Computed values

With r2SCAN+rVV10, we obtain for Ag2Te2Se3 (P-1) a permittivity at 633 nm (ε1) of -8.8 and a permittivity at 633 nm (ε2) of 26. Calculations on Pt3Sr2Ge (R-3m) with r²SCAN yield a permittivity at 633 nm (ε1) of -8.4 and a permittivity at 633 nm (ε2) of 14. Calculations on Hf3Pd2Zn (P4mm) with r²SCAN yield a permittivity at 633 nm (ε1) of 0.53 and a permittivity at 633 nm (ε2) of 18. Calculations on Pd2Si (P4/nmm) with r²SCAN yield a permittivity at 633 nm (ε1) of -3.8 and a permittivity at 633 nm (ε2) of 26. With r2SCAN+rVV10, we obtain for IrLa8Se4S3 (R-3m) a permittivity at 633 nm (ε1) of 0.32 and a permittivity at 633 nm (ε2) of 4.1. With r2SCAN+rVV10, we obtain for BiSn2Zn (R3m) a permittivity at 633 nm (ε1) of -23 and a permittivity at 633 nm (ε2) of 19. Calculations on Pd6ZrMg (P4/mmm) with r²SCAN yield a permittivity at 633 nm (ε1) of 15 and a permittivity at 633 nm (ε2) of 35. Calculations on HfPt2Ag (P4/mmm) with r²SCAN yield a permittivity at 633 nm (ε1) of 16 and a permittivity at 633 nm (ε2) of 17. With r²SCAN, we obtain for PdNi2Si2 (C2/m) a permittivity at 633 nm (ε1) of 3.3 and a permittivity at 633 nm (ε2) of 20. Calculations on Ba2GaSi3 (Fmmm) with r²SCAN yield a permittivity at 633 nm (ε1) of 4.0 and a permittivity at 633 nm (ε2) of 5.8. Calculations on GaZnPt6 (P4/mmm) with r²SCAN yield a permittivity at 633 nm (ε1) of 7.2 and a permittivity at 633 nm (ε2) of 31. With r²SCAN, we obtain for Zn3Nb3N (Fd-3m) a permittivity at 633 nm (ε1) of 4.1 and a permittivity at 633 nm (ε2) of 22.